[r2SCAN+U+rVV10] Mn(AsF6)2 (R-3): volume per atom = 12.3 Å3/atom
[r2SCAN+U+rVV10] TiOsO3 (R-3): volume per atom = 10.4 Å3/atom